First-principles data

crystal	space group	system	functional	remark	result
near-interfacial V_O in an amorphous HfO<sub>2</sub>/InGaZn<sub>4</sub>O<sub>7</sub> bilayer, both layers amorphous	-	6.7 Å deep in the a-InGaZn<sub>4</sub>O<sub>7</sub> layer measured from interface 1, bonded to 2 Ga and 1 Zn	TASK	one site in one model; not converged with the cell's size; a lower structure may be missing; the same calculation in HSE06 missed its lab check	defect effective U parameter centered on charge state +1 -2.92 eV
initially clean asymmetric-dimer Si(100)-p(2×2) with HCl added to a coverage of 1.7 × 10¹⁴ cm⁻²	-	recoil ejection of Cl from the surface, Cl recoil perpendicular to and away from the surface, outermost site, 1 Cl–Si surface bond, cell area 1.18 nm², 0 K	PBEsol on r2SCAN geometries	the same calculation in r2SCAN missed its lab check on differences between elements' cohesive energies	ΔE for removal of neutral Cl to infinity (all atoms frozen) 4.38 eV
Si dangling bond (backed by three N) near the interface of SiO2 on Si3N4 (model 2)	-	in the amorphous Si<sub>3</sub>N<sub>4</sub>, 2.4 Å away from interface 2	HSE	one site in one model; this method missed its lab check	isotropic 29Si hyperfine parameter at the most spin-polarized atom in charge state 0 -912.9 MHz
h-BN	P6<sub>3</sub>/mmc	Si at an interstitial site (Si<sub>i</sub>)	DD-RSH-CAM	a lower state may be missing; this method missed its lab check	(+4/+2) CTL above the VBM 0.36 eV; (+4/+2) CTL below the CBM 6.37 eV; (0/-1) CTL above the VBM 4.73 eV; (0/-1) CTL below the CBM 2.00 eV; (-1/-2) CTL above the VBM 5.46 eV; (-1/-2) CTL below the CBM 1.27 eV
3C-GaP	-	W replacing Ga (W<sub>Ga</sub>), total spin moment of 1 μB in the 0 charge state and 0 μB in the -1 charge state	HISS	-	total mass-weighted distortion ΔQ (0/-1) 0.93 amu^½ Å; ΔR<sub>max</sub> between charge states 0 and -1 0.03 Å
amorphous SiO<sub>2</sub> with 4.1×10¹⁴ OH/cm²	-	reaction O-H* + MoF6 → O-MoF5* + HF at a full inhibitor layer of trimethoxy(propyl)silane (bound by Si(nPr)(OMe)3 + H* → SiC5H13O2* + CH4O; 2.8 per nm²), less one molecule per cell,, lateral cell area: 1.45 nm²	r2SCAN+rVV10	one patch of a glass that a learned potential made; the slab has a lower form	Bader partial charge on the reacting Mo atom in the transition-state structure 3.18 e; Bader partial charge on the reacting F atom in the transition-state structure -0.70 e
Si2H6 adsorbed on Si-terminated NbSi2(10-12)	-	-	rev-vdW-DF2	this method missed its lab check on binding energies; some starts fell apart, so it may be short-lived	Gibbs adsorption energy within the harmonic approximation at 200 °C and 10 Pa 0.22 eV; Gibbs adsorption energy within the harmonic approximation at 300 °C and 10 Pa 0.47 eV; Gibbs adsorption energy within the harmonic approximation at 400 °C and 10 Pa 0.72 eV
electron-impact ion-pair formation from gas-phase IrCl(OH) yielding IrCl⁺ and OH⁻	-	-	CCSD(T)//ωB97X-D3(BJ)	not checked against measurements	0 K thermochemical threshold energy 11.12 eV
ABC-type thermal ALD of Ru on Ru(0001) (A = Ru(CH<sub>2</sub>CHCHCH<sub>2</sub>)(CO)<sub>3</sub>, B = O<sub>2</sub>, C = CH<sub>3</sub>OH)	-	doses: 10 Pa for 2 s then 100 Pa for 10 s then 100 Pa for 10 s, with 5 s purges	a mean-field microkinetic model on rev-vdW-DF2 (worse than guessing on published processes)	this model missed its lab check; the precursor already loosens a ligand as it lands; the model has no sink for the precursor's carbon, so any that stays limits growth; no sign that the precursor is stable; rests on which adsorbates are assumed to crowd each other; the precursor may go on decomposing, so the real window may end far lower; the film may be impure	atomic layer deposition window, upper temperature (scanned 50–400 °C) 400 °C
orthorhombic NiGe<sub>2</sub>	Cmce	r²SCAN geometry, cell setting with c < b < a	r2SCAN + Boltzmann transport with a constant mean free path	not checked against measurements	transverse orbital magnetoresistance Δρ/ρ at Bλ = 100 T nm (averaged over three axes) 2.3 %; transverse orbital magnetoresistance Δρ/ρ at Bλ = 1000 T nm (averaged over three axes) 55 %; longitudinal orbital MR (three-axis average, field × mean free path = 100 T nm) 0.87 %; longitudinal orbital MR (three-axis average, field × mean free path = 1000 T nm) 15 %
adsorbed O<sub>2</sub> on a bare α-Al<sub>2</sub>O<sub>3</sub> (0001) surface	-	associative (non-dissociative) adsorption at 0.73 nm⁻²	r2SCAN+rVV10	-	surface distortion energy 0.05 eV; adsorbate contribution to the deformation energy 0.00 eV; interaction energy of the strained adsorbate and surface in the distortion/interaction analysis -0.37 eV; nonlocal correlation contribution to the adsorption energy (dispersion) -0.10 eV; zero-point vibrational energy difference upon adsorption 0.03 eV; ω<sub>max</sub> of the adsorbate (harmonic) 1577 cm-1
cubic diamond (C)	-	W at an interstitial site (W<sub>i</sub>), atoms exchanged with reservoirs of the pure elements	rev-vdW-DF2 with HSE06 band edges	a lower state may be missing; not converged with the cell's size; not checked against measurements	ΔH<sub>f</sub> (E<sub>F</sub> = E<sub>VBM</sub> + E<sub>g</sub>/2) 20.41 eV; lowest-formation-energy charge state at midgap 0.00 e
Σ19 (116)[1-10] symmetric tilt grain boundary in bcc V	-	-	PBEsol + Landauer transport	the same calculation in r2SCAN missed its lab check; its magnetic state is unsure	resistance–area product (RA) 0.573 fΩ m²; ⟨R⟩, average electron reflection probability 56.0 %; G/A (Landauer) 0.9772 ×10¹⁵ S/m²
As2Se3	C2/m	W on As's site, on the 4i site with 6 Se neighbours at a mean 2.68 Å, with the pure elements as reservoirs	r2SCAN+rVV10 with HSE06 band edges	not checked against measurements	ΔH<sub>f</sub> (E<sub>F</sub> = E<sub>VBM</sub> + E<sub>g</sub>/2) 0.10 eV; lowest-formation-energy charge state at midgap 1 e
gaseous TiI4	-	-	PBE0-D3(BJ)	-	electric dipole moment 0.00 D; HOMO eigenvalue -7.77 eV; calculated HOMO/LUMO gap, ΔE(H-L) 4.16 eV; ZPE 8.7 kJ/mol; standard molar entropy S°_m(298 K) 411 J/(mol K)
one N atom replacing one O atom in amorphous In-Ga-Zn oxide (In:Ga:Zn atomic ratio 1:4:1)	-	-	DD-PBE0	a learned potential made the glass; not checked against measurements, and a related check on crystals missed	site-to-site standard deviation of the oxygen vacancy filling energy (from ½N<sub>2</sub>, charge 0 → -1, E<sub>F</sub> at the conduction band minimum) 0.56 eV; site-to-site standard deviation of the oxygen vacancy filling energy (from ½N<sub>2</sub>, charge +2 → -1, E<sub>F</sub> at the conduction band minimum) 0.77 eV
electron-impact ion-pair formation from gas-phase Si(CF<sub>3</sub>)<sub>4</sub> yielding rearranged Si(CF<sub>3</sub>)<sub>3</sub>⁺ and the CF<sub>3</sub>⁻ anion	-	-	ωB97M-V//ωB97X-D3(BJ)	not checked against measurements	0 K thermochemical threshold energy 8.05 eV
cleavage of the AlCl2–SiH3 bond in gas-phase Al(SiH3)Cl2	-	-	ωB97M-V//ωB97X-D3(BJ)	not checked against measurements	BDE at 0 K 3.07 eV
amorphous InGaZnO4 (cooled at 3 K/ps)	-	O atom (bonded to 1 In, 1 Ga and 2 Zn; 2.98 Å from the defect) at an O vacancy (charge 0; the missing O was bonded to 1 In and 2 Ga; nearest metals Ga at 1.5 Å, Ga at 1.7 Å, In at 2.4 Å, In at 3.2 Å and Ga at 3.6 Å)	r²SCAN	not checked against measurements; a learned potential made the glass; with the core hole its sign may differ	O 1s binding energy shift without final-state effects, relative to the O average in the defect-free film 0.14 eV; defect-induced initial-state shift in the O 1s binding energy of the same atom 0.00 eV
amorphous mixed oxide of indium, gallium and zinc in the atomic proportions 2:2:1	-	Zn atom (bonded to 5 O at 1.99 to 2.14 Å), defect-free quenched configuration #5	LAK on r2SCAN geometries	such values missed their lab check; a learned potential made the glass	⁶⁷Zn quadrupole coupling C_Q (eQV_zz/h) -12.1 MHz
amorphous oxide of In and Zn in the atomic ratio 1:3	-	O atom (bonded to 1 In and 3 Zn; 3.75 Å from the defect) at an O vacancy holding two H (charge +2; as one H on metal and a hydroxyl; the missing O was bonded to 1 In and 3 Zn; nearest metals Zn at 2.0 Å, Zn at 2.3 Å, Zn at 2.4 Å, In at 2.4 Å and Zn at 3.2 Å)	r²SCAN	not checked against measurements; a learned potential made the glass; without the cell's charged background, about 0.2 eV higher per unit of positive charge; with the core hole its sign may differ	O 1s binding energy shift without final-state effects, relative to the O average in the defect-free film 0.03 eV; defect-induced initial-state shift in the O 1s binding energy of the same atom 0.17 eV
nitrided SiO2 on Si0.75Ge0.25(110) strained to Si	-	mean line of the regular O atoms inside the amorphous SiO2 in a stack	HSE06 ΔSCF	one small model of the interface	E<sub>B</sub>(O 1s) vs. Si<sub>0.75</sub>Ge<sub>0.25</sub> VBM, calibrated on one measured line 532.25 eV
Si DB with N_2O backbonding near the Si<sub>2</sub>N<sub>2</sub>O/Si(001) interface	-	3.5 Å into the amorphous Si2N2O from interface 1, total charge 0, reaction: Si• + HCl → Si-Cl + H	HISS	one path at one site in one model; an end point may not be fully relaxed; not checked against measurements	reaction energy at infinite separation of reactants and products 0.87 eV
the reaction BHF2* → BF2* + H* on Mo(110)	-	-	r2SCAN+rVV10//rev-vdW-DF2	not checked against measurements	energy of reaction with all species adsorbed separately 0.02 eV